Calculated properties

Q: What does PET-OMat-S (machine-learned potential) give for Co2Cu3Al4 [Pmmm] (remark: without LO-TO splitting)?
A: The highest Γ-point phonon frequency is 382 cm-1.

Task: estimate the PET-OMat-S (machine-learned potential) result for MgCd$_5$Se$_2$Te$_4$ [No. 156] (remark: without LO-TO splitting).
Answer: highest Γ-point phonon frequency 259 cm-1

Q: What does SevenNet-0 (machine-learned potential) give for Pt$_{12}$FeNi$_2$ [No. 87] (remark: without LO-TO splitting)?
A: The highest Γ-point phonon frequency is 162 cm-1.

Task: estimate the DFT-PBEsol result for ordered BiSb$_2$O$_4$Br$_{0.5}$Cl$_{0.5}$ [No. 139] (remark: without LO-TO splitting).
Answer: highest Γ-point phonon frequency 514 cm-1

Task: estimate the EAM (force field) result for Pd$_2$PtCo$_5$ [No. 65] (remark: without LO-TO splitting).
Answer: highest Γ-point phonon frequency 268 cm-1

Q: What does r2SCAN+rVV10 give for Co$_4$RhNi [No. 187] (remark: without LO-TO splitting)?
A: The highest Γ-point phonon frequency is 310 cm-1.

Task: estimate the PET-OMat-S (machine-learned potential) result for CoTiN$_2$ [No. 156] (remark: without LO-TO splitting).
Answer: highest Γ-point phonon frequency 633 cm-1

Task: estimate the SevenNet-0 (machine-learned potential) result for ScNbMn2 [P4/mmm] (remark: without LO-TO splitting).
Answer: highest Γ-point phonon frequency 233 cm-1

Task: estimate the DFT-PBEsol result for MgYAu$_2$ [No. 38] (remark: without LO-TO splitting).
Answer: highest Γ-point phonon frequency 198 cm-1

Q: What does MEAM (force field) give for MnFeCo$_3$Ni$_3$ [No. 99] (remark: without LO-TO splitting)?
A: The highest Γ-point phonon frequency is 292 cm-1.

Task: estimate the PET-OMat-S (machine-learned potential) result for MnNbGaC [P-6m2] (remark: without LO-TO splitting).
Answer: highest Γ-point phonon frequency 617 cm-1

Q: What does DFT-PBEsol give for B2 RuGa ((001) in-plane biaxial strain of -0.75%) (remark: without LO-TO splitting)?
A: The highest Γ-point phonon frequency is 229 cm-1.

Task: estimate the GFN1-xTB (tight binding) result for Zr$_5$S$_8$ [No. 166] (remark: doubtful: it relaxed to a cell whose proportions differ from the given one's by over 8%; without LO-TO splitting).
Answer: highest Γ-point phonon frequency 284 cm-1

Task: estimate the MACE-MPA-0 (machine-learned potential) result for Ag$_4$CuCl$_5$ [No. 160] (remark: without LO-TO splitting).
Answer: highest Γ-point phonon frequency 232 cm-1

Task: estimate the SevenNet-l3i5 (machine-learned potential) result for SrTl$_2$As$_2$ [No. 166] (remark: without LO-TO splitting).
Answer: highest Γ-point phonon frequency 146 cm-1

Task: estimate the vdW-DF2 result for In$_6$Al$_2$O [No. 225] (remark: without LO-TO splitting).
Answer: highest Γ-point phonon frequency 124 cm-1

Q: What does SevenNet-l3i5 (machine-learned potential) give for ZrVS$_2$ [No. 51] (remark: without LO-TO splitting)?
A: The highest Γ-point phonon frequency is 333 cm-1.

Q: What does PET-MAD-S 1.6+D3(BJ) (machine-learned potential) give for C$_{26}$H$_{10}$F$_4$S$_4$ [No. 14] (at a pressure of 2 GPa) (remark: without LO-TO splitting)?
A: The highest Γ-point phonon frequency is 3255 cm-1.

Task: estimate the SevenNet-0 (machine-learned potential) result for MnIr$_4$Al$_5$ [No. 123] (remark: without LO-TO splitting).
Answer: highest Γ-point phonon frequency 388 cm-1

Q: What does r2SCAN+D3(BJ) give for Pb$_4$H$_6$Cl$_{10}$Si$_4$ [No. 2] (at a pressure of 3 GPa) (remark: without LO-TO splitting)?
A: The highest Γ-point phonon frequency is 1870 cm-1.

Q: What does PET-OMAD-S (machine-learned potential) give for Mg5Zn2Se3Te4 [R3m] (remark: without LO-TO splitting)?
A: The highest Γ-point phonon frequency is 297 cm-1.

Task: estimate the DFT-PBEsol result for Ba$_3$ScO [No. 221] (remark: without LO-TO splitting).
Answer: highest Γ-point phonon frequency 147 cm-1

Q: What does SevenNet-0 (machine-learned potential) give for AuAlSiSe$_4$ [No. 82] (remark: without LO-TO splitting)?
A: The highest Γ-point phonon frequency is 371 cm-1.

Q: What does GFN1-xTB (tight binding) give for In5GaP6 [P3m1] (remark: without LO-TO splitting)?
A: The highest Γ-point phonon frequency is 364 cm-1.

Task: estimate the SevenNet-l3i5 (machine-learned potential) result for KInSe$_2$ [No. 166] (remark: without LO-TO splitting).
Answer: highest Γ-point phonon frequency 157 cm-1

Task: estimate the PET-MAD-S 1.6 (machine-learned potential) result for Al$_2$Nb$_2$C$_3$ [No. 12] (remark: without LO-TO splitting).
Answer: highest Γ-point phonon frequency 744 cm-1

Q: What does SevenNet-0 (machine-learned potential) give for ordered InGa$_{0.5}$Al$_{0.5}$O$_3$ [No. 8] (remark: without LO-TO splitting)?
A: The highest Γ-point phonon frequency is 677 cm-1.

Q: What does HSEsol give for Ni$_5$GaP [No. 123] (remark: without LO-TO splitting)?
A: The highest Γ-point phonon frequency is 420 cm-1.

Task: estimate the MACE-MPA-0 (machine-learned potential) result for Mo$_3$Rh$_4$Co [No. 35] (remark: without LO-TO splitting).
Answer: highest Γ-point phonon frequency 177 cm-1

Task: estimate the DFT (LDA) result for Ca$_3$Ga [No. 123] (remark: without LO-TO splitting).
Answer: highest Γ-point phonon frequency 177 cm-1

Q: What does DFT (LDA) give for BiGaO2S [P4mm] (remark: without LO-TO splitting)?
A: The highest Γ-point phonon frequency is 522 cm-1.

Q: What does DFT-PBEsol give for ordered MgP$_{0.5}$As$_{1.5}$ [No. 36] (remark: without LO-TO splitting)?
A: The highest Γ-point phonon frequency is 394 cm-1.